Calculated properties

r2SCAN meta-GGA run on monoclinic Li2RbPSeS3 (Cm, #8) finished: volume = 23.4 Å³ per atom